Computed values

We ran DFT-r2SCAN on ordered Rb2Se0.25S0.25Te0.5 (space group No. 10) and found that its crystallographic density Dx is 3.118 g/cm3, its mean nearest-neighbour distance is 3.466 angstrom, its lattice parameter a is 10.09 angstrom, its b lattice parameter is 5.827 angstrom, its lattice parameter c is 10.09 angstrom and its lattice angle β of the conventional cell is 109.5 degrees.